First-principles data

compound  space group  method  result
HBr phase III  Cmc2₁  r2SCAN+rVV10  electron density of states mass 0.42 m_e; effective density of conduction states at 300 K 6.9e+18 per cm³; distance to the next conduction band 0.30 eV; hole mass 1.4 m_e; hole density of states mass 1.9 m_e; effective density of valence states at 300 K 6.8e+19 per cm³
MgZrSe₂  P6₃/mmc  r2SCAN  electron density of states mass 2.6 m_e; effective density of conduction states at 300 K 1.1e+20 per cm³; distance to the next conduction band 0.62 eV; hole mass 0.49 m_e; hole density of states mass 1.9 m_e; effective density of valence states at 300 K 6.7e+19 per cm³
Ba₂SrRe₂N₆  C2/m  r2SCAN  electron density of states mass 3.1 m_e; effective density of conduction states at 300 K 1.4e+20 per cm³; distance to the next conduction band 0.47 eV; hole mass 2.6 m_e; hole density of states mass 4.8 m_e; effective density of valence states at 300 K 2.6e+20 per cm³
Rb₃AuSn₄  Pmmn  r2SCAN  electron density of states mass 0.83 m_e; effective density of conduction states at 300 K 1.9e+19 per cm³; distance to the next conduction band 0.00 eV; hole mass 0.48 m_e; hole density of states mass 2.0 m_e; effective density of valence states at 300 K 6.9e+19 per cm³
CsRbRhF₆  P3m1  r2SCAN  electron density of states mass 19 m_e; effective density of conduction states at 300 K 2.1e+21 per cm³; distance to the next conduction band of its spin 2.21 eV; hole mass 32 m_e; hole density of states mass 23 m_e; effective density of valence states at 300 K 2.9e+21 per cm³
K₃ZrS₃  C2/m  r2SCAN+rVV10  electron density of states mass 0.89 m_e; effective density of conduction states at 300 K 2.1e+19 per cm³; distance to the next conduction band 0.35 eV; hole mass 1.6 m_e; hole density of states mass 3.5 m_e; effective density of valence states at 300 K 1.7e+20 per cm³
Rb₂Cu₂PaSe₄  C2/m  r2SCAN+rVV10  electron density of states mass 2.2 m_e; effective density of conduction states at 300 K 8.2e+19 per cm³; distance to the next conduction band of its spin 0.21 eV; hole density of states mass 21 m_e; effective density of valence states at 300 K 2.4e+21 per cm³; distance to the next valence band of its spin 0.53 eV
La₂GeS₅  P2₁/c  r2SCAN+rVV10  electron density of states mass 3.6 m_e; effective density of conduction states at 300 K 1.7e+20 per cm³; distance to the next conduction band 0.00 eV; hole mass 1.7 m_e; hole density of states mass 2.2 m_e; effective density of valence states at 300 K 8e+19 per cm³
CaMgSn₂Se₄  P2/m  r2SCAN+rVV10  electron density of states mass 0.31 m_e; effective density of conduction states at 300 K 4.3e+18 per cm³; distance to the next conduction band 0.92 eV; hole mass 0.28 m_e; hole density of states mass 0.27 m_e; effective density of valence states at 300 K 3.5e+18 per cm³
KLiPu2S4  Cmcm  r2SCAN  electron density of states mass 1.6 m_e; effective density of conduction states at 300 K 5.2e+19 per cm³; distance to the next conduction band of its spin 0.00 eV; distance to the conduction bottom of the other spin 0.92 eV; hole mass 0.82 m_e; hole density of states mass 0.48 m_e
PbAcO₂Br  I4mm  r2SCAN+rVV10  electron density of states mass 0.72 m_e; effective density of conduction states at 300 K 1.5e+19 per cm³; distance to the next conduction band 1.91 eV; hole mass 1.8 m_e; hole density of states mass 4.7 m_e; effective density of valence states at 300 K 2.5e+20 per cm³
SrTeO₃  R-3  r2SCAN+rVV10  electron density of states mass 6.7 m_e; effective density of conduction states at 300 K 4.3e+20 per cm³; distance to the next conduction band 0.25 eV; hole mass 1.4 m_e; hole density of states mass 1.5 m_e; effective density of valence states at 300 K 4.6e+19 per cm³
Tl₂PbCl₂F₂  I4/mmm  r2SCAN+rVV10  electron density of states mass 3.0 m_e; effective density of conduction states at 300 K 1.3e+20 per cm³; distance to the next conduction band 0.14 eV; hole mass 0.59 m_e; hole density of states mass 1.5 m_e; effective density of valence states at 300 K 4.5e+19 per cm³
C34H42Si4  P-1  r2SCAN+rVV10  electron density of states mass 2.8 m_e; effective density of conduction states at 300 K 1.2e+20 per cm³; distance to the next conduction band 1.34 eV; hole mass 6.0 m_e; hole density of states mass 4.5 m_e; effective density of valence states at 300 K 2.4e+20 per cm³
NaMgIrH4  P21/m  r2SCAN  electron density of states mass 0.95 m_e; effective density of conduction states at 300 K 2.3e+19 per cm³; distance to the next conduction band 0.18 eV; hole mass 0.53 m_e; hole density of states mass 0.85 m_e; effective density of valence states at 300 K 2e+19 per cm³
Cs₂CuAuI₆  I4/mmm  r2SCAN+rVV10  electron density of states mass 2.1 m_e; effective density of conduction states at 300 K 7.8e+19 per cm³; distance to the next conduction band 1.94 eV; hole mass 0.36 m_e; hole density of states mass 1.5 m_e; effective density of valence states at 300 K 4.4e+19 per cm³